dissociation of adsorbed RhO(CH2CHCH2) into adsorbed Rh(CH2CHCH2) and O on Rh(100) | r2SCAN+rVV10//rev-vdW-DF2 (remark: this method puts whole depositions too far uphill) | ΔE_r (each adsorbed species calculated separately) 0.00 eV
amorphous oxide with a metal composition of In:Ga:Zn = 3:2:1, In atom (bonded to 5 O at 2.06 to 2.23 Å), defect-free, quenched sample 7 | r2SCAN with semicore states (remark: such values missed their lab check, which had only other elements; a learned potential made the glass) | ¹¹⁵In C_Q -129 MHz